Simulation summary

one Cu adatom on Cu(111) with substitutional Ta at x = 0.25 in the first atomic layer / transition-state theory on PBEsol with r2SCAN+rVV10's prefactor (remark: not checked against measurements; the added element's arrangement is assumed) / hopping rate per path in the easiest direction at 25 °C: 1.1e+07 s⁻¹ / hopping rate per path in the easiest direction at 100 °C: 1.4e+08 s⁻¹ / hopping rate per path in the easiest direction at 250 °C: 2.5e+09 s⁻¹ / hopping rate per path in the easiest direction at 400 °C: 1.2e+10 s⁻¹
single W adatom on one layer of pseudomorphic Pt on Ru(0001) / transition-state theory on PBEsol (remark: not checked against measurements; the added element's arrangement is assumed; the prefactor is assumed, and may be tenfold off) / hopping rate per path in the easiest direction at 25 °C: 1e+06 s⁻¹ / hopping rate per path in the easiest direction at 100 °C: 3e+07 s⁻¹ / hopping rate per path in the easiest direction at 250 °C: 1.5e+09 s⁻¹ / hopping rate per path in the easiest direction at 400 °C: 1.4e+10 s⁻¹